* WSi2 (tungsten disilicide) (I4/mmm), vacancy-mediated migration of Au, on Si's site, paired with a vacancy of Si: optB86b-vdW on r²SCAN geometries (remark: the same calculation in r2SCAN missed its lab check; may not be converged with the cell's size) activation energy of diffusion at a fixed vacancy concentration 0.78 eV